Computed values

Compound & System & Method & Remark & Result \\
\hline
a-SiO$_{2}$ (4.1 OH/nm²) & tetrakis(dimethylamido)titanium adsorbed on a full inhibitor layer of acetic acid (bound by AcOH + OH* → C2H3O2* + H2O; 3.4 per nm²), 1.45 nm² cell, gas at 10 Pa & transition-state theory on rev-vdW-DF2//r2SCAN+rVV10 & not checked against measurements; one patch of a glass that a learned potential made; the slab has a lower form; with estimated vibrations & log10 of the equilibrium fractional coverage by the intact molecule, ignoring reactions (250 °C) -9.8 \\
amorphous Si$_{3}$N$_{4}$ with surface densities of 4.3 NH$_{2}$ and 4.3 NH per nm² & MoCl5 adsorbed on a full inhibitor layer of octylphosphonic acid (bound by OctPO3H2 + NH2* → PC8H18O3* + NH3; 4.3 per nm²), less one molecule per cell,, 1.16 nm² cell, gas at 10 Pa & transition-state theory on HSE06-D3(BJ)//r2SCAN+rVV10 & not checked against measurements; one patch of a glass that a learned potential made; the reference layer relaxed to a lower form; the slab has a lower form; with estimated vibrations & log10 of the equilibrium fractional coverage by the intact molecule, ignoring reactions (400 °C) -8.6 \\
clean TiN(100) surface & bis(ethylbenzene)molybdenum adsorbed on a full inhibitor layer of trimethoxy(propyl)silane (bound by Si(nPr)(OMe)3 → SiC5H13O2* + CH3O*; 1.7 per nm²), 1.78 nm² cell, gas at 10 Pa & transition-state theory on optB88-vdW//r2SCAN+rVV10 & not checked against measurements; with estimated vibrations & log10 of the equilibrium fractional coverage by the intact molecule, ignoring reactions (250 °C) -7.3 \\
m-ZrO$_{2}$($\bar{1}$11) hydroxylated with 4.5 bridging OH nm⁻² & tricarbonyl(trimethylenemethane)ruthenium adsorbed on a full inhibitor layer of acetic acid (bound by AcOH + OH* → C2H3O2* + H2O; 4.5 per nm²), 1.33 nm² cell, gas at 10 Pa & transition-state theory on r2SCAN+rVV10 & not checked against measurements; with estimated vibrations & log10 of the equilibrium fractional coverage by the intact molecule, ignoring reactions (250 °C) -6.8 \\
aminated monoclinic HfO2(001), with 3.8 bridging NH2 and 3.8 bridging OH per nm² & (dimethylamino)trimethylsilane adsorbed, 1.06 nm² cell, gas at 10 Pa & transition-state theory on r2SCAN+rVV10 & not checked against measurements; the slab has a lower form & log10 of the equilibrium fractional coverage by the intact molecule, ignoring reactions (250 °C) -7.2 \\
clean ruthenium (0001) surface & (cyclopentadienyl)tris(dimethylamido)hafnium adsorbed on a full inhibitor layer of 3-hexyne (bound by hexyne → C6H9* + ½ H2; 3.2 per nm²), 1.57 nm² cell, gas at 10 Pa & transition-state theory on r2SCAN+rVV10 & not checked against measurements; with estimated vibrations & log10 of the equilibrium fractional coverage by the intact molecule, ignoring reactions (250 °C) -7.8 \\
clean tungsten (110) surface & MoCl5 adsorbed on a full inhibitor layer of acetic acid (bound by AcOH → C2H3O2* + ½ H2; 7.4 per nm²), less one molecule per cell,, 1.48 nm² cell, gas at 10 Pa & transition-state theory on rev-vdW-DF2//r2SCAN+rVV10 & not checked against measurements; each molecule is taken to wait as the bound ion; the adsorbed precursor is ionized, so this holds only at about one per cell; with estimated vibrations & log10 of the equilibrium fractional coverage by the intact molecule, ignoring reactions (400 °C) -1.4 \\
a-Al$_{2}$O$_{3}$ (7.2 OH/nm²) & W(CO)6 adsorbed on a full inhibitor layer of (dimethylamino)trimethylsilane (bound by SiMe3(NMe2) + H* → SiC3H9* + C2H7N; 2.7 per nm²), less one molecule per cell,, 1.11 nm² cell, gas at 10 Pa & transition-state theory on r2SCAN+rVV10 & not checked against measurements; one patch of a glass that a learned potential made; the slab has a lower form; with estimated vibrations & log10 of the equilibrium fractional coverage by the intact molecule, ignoring reactions (250 °C) -6.8 \\
OH-covered Cu$_{2}$O(100) (5.6 bridging OH per nm²), a model for native Cu oxide & tetrakis(dimethylamido)hafnium adsorbed on a full inhibitor layer of acetic acid (bound by AcOH + OH* → C2H3O2* + H2O; 5.6 per nm²), 1.43 nm² cell, gas at 10 Pa & transition-state theory on rev-vdW-DF2//r2SCAN+rVV10 & not checked against measurements; with estimated vibrations & log10 of the equilibrium fractional coverage by the intact molecule, ignoring reactions (250 °C) -17.9 \\
amorphous Si$_{2}$N$_{2}$O slab bearing NH$_{2}$ (1.7 nm⁻²), OH (3.4 nm⁻²) and NH (3.4 nm⁻²) & methylsilane adsorbed, 1.18 nm² cell, gas at 10 Pa & transition-state theory on HSE06-D3(BJ)//r2SCAN+rVV10 & not checked against measurements; one patch of a glass that a learned potential made; the slab has a lower form & log10 of the equilibrium fractional coverage by the intact molecule, ignoring reactions (250 °C) -7.0 \\
a-TiO$_{2}$ (4.1 OH/nm²) & TiCl4 adsorbed on a full inhibitor layer of aniline (bound by aniline + OH* → C6H6N* + H2O; 2.7 per nm²), 1.46 nm² cell, gas at 10 Pa & transition-state theory on optB88-vdW//r2SCAN+rVV10 & not checked against measurements; one patch of a glass that a learned potential made; with estimated vibrations & log10 of the equilibrium fractional coverage by the intact molecule, ignoring reactions (250 °C) 0.0 \\
clean iridium (111) surface & aniline adsorbed, 1.02 nm² cell, gas at 10 Pa & transition-state theory on r2SCAN+rVV10 & - & log10 of the equilibrium fractional coverage by the intact molecule, ignoring reactions (250 °C) 0.0 \\